Computed values

| Formula | Space group | Functional | Remark | Formation energy from the elements [eV atom⁻¹] | expt. |
|---|---|---|---|---|---|
| triclinic CuLu₃O₆ | P1̄ | DFT-PBEsol | - | -2.86 | - |
| tetragonal indium germanate (In₂Ge₂O₇) | P4₃2₁2 | MACE-MPA-0 (machine-learned potential) | - | -1.75 | - |
| Ti2RuNiSb2 | I-42d | DFT-PBEsol | - | -0.63 | - |
| tetragonal selenium dioxide (SeO₂) | I4₁/amd | RPA@r2SCAN | doubtful: it includes the strain energy of another functional's geometry | -0.11 | SeO2 (P42/mbc): formation enthalpy = -230 kJ/mol (298 K) |
| Ga2SbPAs2 | P3m1 | MACE-MPA-0 (machine-learned potential) | - | -0.18 | - |
| tetragonal In₃CuLa₄ | P4/mmm | DFT-PBEsol | - | -0.42 | - |
| Sn2Cd3Te5 | R-3m | PET-OMat-S (machine-learned potential) | - | -0.29 | - |
| Cd2Zn2S3Te | R3m | DFT-r2SCAN | - | -0.72 | - |